Calculated properties

Compound & Symmetry & System & observed & Method & Remark & Result \\
\hline
Cs3Rb3H3BrCl2 & Cm & - & - & r2SCAN+D3(BJ)-ATM & - & one-third of the trace of the high-frequency dielectric tensor 2.542; directionally averaged long-wavelength refractive index 1.594 \\
CsKTe & F-43m & - & - & r2SCAN & - & one-third of the trace of the high-frequency dielectric tensor 3.276; directionally averaged long-wavelength refractive index 1.810; extraordinary minus ordinary refractive index 0.000 \\
Sc2S2O6ClF & Pm & on the lattice of Sc2Se2O6ClF & - & r2SCAN+D3(BJ) & - & one-third of the trace of the high-frequency dielectric tensor 3.008; directionally averaged long-wavelength refractive index 1.734 \\
LaSCl & Pnma & - & - & PBEsol & - & one-third of the trace of the high-frequency dielectric tensor 6.549; directionally averaged long-wavelength refractive index 2.559 \\
CdSe & R3m & - & CdSe (P63mc): electronic permittivity 6.2; CdSe (phase not stated): refractive index 2.55 (below the gap) & r2SCAN+D4 & doubtful & one-third of the trace of the high-frequency dielectric tensor 6.478; directionally averaged long-wavelength refractive index 2.545 \\
BaCdF$_4$ & Cmc2$_1$ & - & - & PBEsol & - & one-third of the trace of the high-frequency dielectric tensor 2.541; directionally averaged long-wavelength refractive index 1.594 \\
BaN$_6$ & Fddd & - & - & r2SCAN & - & one-third of the trace of the high-frequency dielectric tensor 2.854; directionally averaged long-wavelength refractive index 1.690 \\
RbNbS$_2$ & P$\bar{6}$m2 & - & - & PBEsol & doubtful & one-third of the trace of the high-frequency dielectric tensor 10.84; directionally averaged long-wavelength refractive index 3.292 \\
Cs$_2$SrPb$_2$Se$_4$ & C2/m & -1.5% biaxial strain in the (001) plane & - & PBEsol & doubtful & one-third of the trace of the high-frequency dielectric tensor 6.421; directionally averaged long-wavelength refractive index 2.534 \\
MgBeGe$_2$As$_3$P & P1 & - & - & PBEsol & doubtful & one-third of the trace of the high-frequency dielectric tensor 12.74; directionally averaged long-wavelength refractive index 3.570 \\
BeAl2Te2Se2 & P1 & - & - & PBEsol & - & one-third of the trace of the high-frequency dielectric tensor 7.525; directionally averaged long-wavelength refractive index 2.743 \\
ordered LiIn$_{0.5}$Al$_{0.5}$SeS & C2 & - & - & PBEsol & - & one-third of the trace of the high-frequency dielectric tensor 5.235; directionally averaged long-wavelength refractive index 2.288 \\
Tl$_2$Ti$_2$O$_7$ & C2/m & - & - & r2SCAN+D3(BJ)-ATM & - & one-third of the trace of the high-frequency dielectric tensor 4.906; directionally averaged long-wavelength refractive index 2.215 \\
VOCl2Br & C2/m & - & - & r2SCAN & doubtful & one-third of the trace of the high-frequency dielectric tensor 7.608; directionally averaged long-wavelength refractive index 2.758 \\
ordered K$_{0.5}$Na$_{0.5}$CN & Pmc2$_1$ & - & K0.5Na0.5CN (phase not stated): refractive index 1.465 (at 589 nm) & LDA & - & one-third of the trace of the high-frequency dielectric tensor 1.661; directionally averaged long-wavelength refractive index 1.289 \\
Sr$_3$MgO$_4$ & Cmmm & - & - & HLE16 & - & one-third of the trace of the high-frequency dielectric tensor 3.251; directionally averaged long-wavelength refractive index 1.803 \\
BeZnSe$_2$ & Pmn2$_1$ & - & - & r2SCAN+D3(BJ)-ATM & - & one-third of the trace of the high-frequency dielectric tensor 5.992; directionally averaged long-wavelength refractive index 2.448 \\
Ca$_3$Ga$_2$As$_4$ & C2/c & - & - & r2SCAN & doubtful & one-third of the trace of the high-frequency dielectric tensor 9.718; directionally averaged long-wavelength refractive index 3.117 \\
Mg$_2$CdSe$_3$ & Cc & - & - & PBEsol & - & one-third of the trace of the high-frequency dielectric tensor 5.488; directionally averaged long-wavelength refractive index 2.343 \\
ZrSi$_3$C$_4$ & P$\bar{4}$m2 & - & - & AK13 & - & one-third of the trace of the high-frequency dielectric tensor 8.730; directionally averaged long-wavelength refractive index 2.955 \\
MgAlInSe$_4$ & Imma & - & - & r2SCAN+D3(BJ) & - & one-third of the trace of the high-frequency dielectric tensor 6.541; directionally averaged long-wavelength refractive index 2.558 \\
KAlSe2 & I-42d & - & - & r2SCAN & - & one-third of the trace of the high-frequency dielectric tensor 4.239; directionally averaged long-wavelength refractive index 2.059; extraordinary minus ordinary refractive index -0.064 \\
TeSeO$_6$ & R32 & 2 + 2 superlattice & - & PBEsol & doubtful & one-third of the trace of the high-frequency dielectric tensor 6.564; Tr(κ$_L$)/3 at room temperature 26.24 W/(m K); κ$_L$ (⊥ c, 300 K) 22.20 W/(m K); phonon thermal conductivity along the c-axis at room temperature 34.31 W/(m K); κ$_l$,avg (300 K, no isotope scattering) 26.82 W/(m K); directionally averaged long-wavelength refractive index 2.562 \\
NaHF$_2$ & R$\bar{3}$m & - & refractive index 1.331 (at 589 nm, greatest principal value) & r2SCAN+D4 & - & one-third of the trace of the high-frequency dielectric tensor 1.696; directionally averaged long-wavelength refractive index 1.302; extraordinary minus ordinary refractive index 0.072 \\
FrCs$_4$HBr$_4$ & I4/m & - & - & PBEsol & - & one-third of the trace of the high-frequency dielectric tensor 2.769; directionally averaged long-wavelength refractive index 1.664; extraordinary minus ordinary refractive index 0.007 \\
Cs$_2$WO$_2$F$_4$ & C2/m & - & - & r2SCAN & - & one-third of the trace of the high-frequency dielectric tensor 2.598; directionally averaged long-wavelength refractive index 1.612 \\
ordered RbAuSe$_{0.5}$Te$_{0.25}$S$_{0.25}$ & Imm2 & at 2 GPa & - & PBEsol & - & one-third of the trace of the high-frequency dielectric tensor 5.616; directionally averaged long-wavelength refractive index 2.370 \\
TiAuIn & F$\bar{4}$3m & - & - & PBEsol & doubtful & one-third of the trace of the high-frequency dielectric tensor 26.98; Tr(κ$_L$)/3 at room temperature 13.48 W/(m K); κ$_l$,avg (300 K, no isotope scattering) 13.54 W/(m K); directionally averaged long-wavelength refractive index 5.195 \\
Ba$_2$H$_2$AtCl & P4mm & - & - & r2SCAN & - & one-third of the trace of the high-frequency dielectric tensor 3.773; directionally averaged long-wavelength refractive index 1.942; extraordinary minus ordinary refractive index -0.032 \\
LiClF$_4$ & I$\bar{4}$ & - & - & PBEsol & - & one-third of the trace of the high-frequency dielectric tensor 2.218; directionally averaged long-wavelength refractive index 1.489; extraordinary minus ordinary refractive index -0.291 \\
CsAgSi$_2$ & P4$_2$/mmc & - & - & PBEsol & doubtful & one-third of the trace of the high-frequency dielectric tensor 6.240; directionally averaged long-wavelength refractive index 2.498 \\
half-Heusler TaIrSn & - & - & - & AK13 & - & one-third of the trace of the high-frequency dielectric tensor 17.81; directionally averaged long-wavelength refractive index 4.220; extraordinary minus ordinary refractive index 0.000 \\